Simulation summary

Crystal, Symmetry, Theory, Remark, Net magnetic moment [μB per atom]
monoclinic CaCuO7P2, #14, HSEsol, in its own antiferromagnetic order, 0.0
BaMnO3, P63mc, r²SCAN+D3, in its own antiferromagnetic order, 0.0
green phase Er-211, -, r²SCANh, in its own antiferromagnetic order; 4f moments left out, 0.0
cubic GeMnRu2, #225, r²SCAN, in its own antiferromagnetic order, 0.0